Computed values

LaAuZn2Si (space group C2), substitutional Sb on the Si site, 1 out of 5 by SevenNet-0 (machine-learned potential) -> substitution energy 0.0 eV